First-principles data

According to transition-state theory on r²SCAN+rVV10, H2O adsorbed on a full inhibitor layer of 3-hexyne (bound by hexyne + H* → C6H11*; 2.7 per nm²) on amorphous WO<sub>3</sub> surface bearing 4.1 OH groups per square nanometer, a model of the native oxide on W metal (lateral cell area 1.46 nm², under 10 Pa of gas) (remark: this method missed its lab check on layers' densities and losses; one patch of a glass that a learned potential made) has a log10 of the equilibrium fractional coverage by the intact molecule, ignoring reactions (250 °C) of -7.4.

At the optB88-vdW//r²SCAN+rVV10 level, isopropoxodimethylaluminium adsorbed on a full inhibitor layer of aniline (bound by aniline → C6H6N* + ½ H2; 2.7 per nm²) on clean W(110) (1.48 nm² periodic slab model) (remark: not checked against measurements) shows a molecular adsorption energy (negative if bound) of -1.31 eV.

At the transition-state theory on optB88-vdW//r²SCAN+rVV10 level, HfCl4 adsorbed on a full inhibitor layer of pivalic acid (bound by tBuCOOH + OH* → C5H9O2* + H2O; 3.3 per nm²), less one molecule per cell, on a-HfO<sub>2</sub> with a surface OH coverage of 6.7 per nm² (1.19 nm² periodic slab model) (remark: not checked against measurements; one patch of a glass that a learned potential made; with estimated vibrations) shows a Arrhenius activation energy of molecular desorption (250 °C) of 1.94 eV, a log10 of the rate constant of molecular desorption in s⁻¹ (150 °C) of -4.9, a log10 of the rate constant of molecular desorption in s⁻¹ (250 °C) of -0.5 and a log10 of the rate constant of molecular desorption in s⁻¹ (350 °C) of 2.5.

According to transition-state theory on rev-vdW-DF2//r²SCAN+rVV10, the reaction O-[C3H9Si]* + Si(NCO)4 → O-Si(NCO)3* + [C3H9Si]NCO at a full inhibitor layer of (dimethylamino)trimethylsilane (bound by SiMe3(NMe2) + H* → SiC3H9* + C2H7N; 0.7 per nm²) on methylated a-SiO<sub>2</sub> slab modeling SiOCH, bearing 2.8 Si-CH<sub>3</sub> groups and 1.4 OH groups per nm² (lateral cell area 1.45 nm², under 10 Pa of gas) (remark: not checked against measurements; one patch of a glass that a learned potential made; the slab may have a lower form; with estimated vibrations) has a log10 of the rate constant of the reaction from the adsorbed state in s⁻¹ (250 °C) of -11.1.

According to r²SCAN+rVV10, the reaction MoO2Cl2 → MoO2Cl* + Cl* (opening one of the surface's Si-Ge bonds) on Si-OH/Ge-H-terminated Si<sub>0.5</sub>Ge<sub>0.5</sub>(100), every dimer having OH on its Si and H on its Ge, on alternate sides of the row (1.22 nm² periodic slab model) (remark: not checked against measurements; a structure isn't fully relaxed; its electronic state is in doubt; one random arrangement of the alloy; other bonds change too) has a reaction energy (from the separated reactants to the adsorbed products) of -0.83 eV.

According to optB88-vdW//r²SCAN+rVV10, the reaction N-H* + MoOCl4 → N-MoOCl3* + HCl on TiN(111) slab with NH groups filling all the positions that would continue the N sublattice (0.93 nm² periodic slab model) (remark: not checked against measurements; the path was followed in a higher electronic state) has a reaction energy (from the separated reactants to the adsorbed products) of -1.16 eV and a desorption energy of the gaseous product of 0.47 eV.

At the RPBE//r²SCAN+rVV10 level, the reaction Ru(tmm)(CO)3 → Ru(tmm)(CO)2* + CO* (Ru(tmm)(CO)3 = tricarbonyl(trimethylenemethane)ruthenium) on pristine NiAl(110) (0.92 nm² periodic slab model) (remark: not checked against measurements) shows a reaction energy (from the separated reactants to the adsorbed products, with the surface annealed) of 0.03 eV.

At the transition-state theory on optB88-vdW//r²SCAN+rVV10 level, the reaction HfCl4 → HfCl4* (between the inhibitors) at a full inhibitor layer of trimethoxy(propyl)silane (bound by Si(nPr)(OMe)3 + H* → SiC5H13O2* + CH4O; 2.0 per nm²) on a-TiO<sub>2</sub> with a surface OH coverage of 4.1 per nm² (lateral cell area 1.46 nm², under 10 Pa of gas) (remark: not checked against measurements; from a constrained structure, not a true saddle; one patch of a glass that a learned potential made; the product can fall back, so it assumes a further step that takes 1 s; the top may be a constrained point on the way into the layer; with estimated vibrations) shows a log10 of the net rate per site in s⁻¹, ignoring competing reactions (250 °C) of 3.6 and a log10 of the net rate per site in s⁻¹, ignoring competing reactions (350 °C) of 1.4.